(Na, B)-codoped w-ZnO with Na on 16.7% and B on 16.7% of cation sites, stress-free, one quasi-random Zn32Na8B8O48 cell by DFT (PBEsol) (remark: not checked against measurements) → piezoelectrically stiffened longitudinal sound velocity along the c axis 5.55 km s⁻¹
wurtzite ZnO with Cd on 8.33% of the cation sites, (0001) film at +2% biaxial strain, one quasi-random Zn44Cd4O48 cell by r2SCAN+rVV10 (remark: not checked against measurements) → piezoelectrically stiffened longitudinal sound velocity along the c axis 5.87 km s⁻¹
(Mg, Hf)-codoped w-GaN with Mg on 16.7% and Hf on 16.7% of cation sites, (0001) film at 0% biaxial strain, one quasi-random Ga32Mg8Hf8N48 cell by DFT (PBEsol) (remark: not checked against measurements) → piezoelectrically stiffened longitudinal sound velocity along the c axis 6.37 km s⁻¹